Computed values

Q: What does DFT (r2SCAN) give for a P-for-S substitution (P_S) in 2H-MoS2 (2H polytype, at the measured lattice, charge -1) (remark: such values missed their lab check, which had only other elements)?
A: The Mo 3d binding-energy shift from the defect-free crystal in the initial-state approximation (average of 3 atoms 2.4 Å from the defect center) is -0.72 eV, the initial-state ΔEB(S 2p), defective minus perfect crystal, for a single atom 3.2 Å from the defect centre (lower signed value of 2 site types there) is -0.49 eV, the sulfur 2p initial-state chemical shift in binding energy, referenced to the perfect lattice and averaged over the 6 atoms in the higher-valued of 2 distinct sets lying 3.2 Å from the centre of the defect is -0.41 eV, the S 2p binding-energy shift from the defect-free crystal in the initial-state approximation (average of 3 atoms 3.5 Å from the defect center) is -0.17 eV, the Mo 3d binding-energy shift from the defect-free crystal in the initial-state approximation (average of 2 atoms 4.0 Å from the defect center) is -0.39 eV and the S 2p binding-energy shift from the defect-free crystal in the initial-state approximation (average of 4 atoms 4.5 Å from the defect center) is -0.45 eV.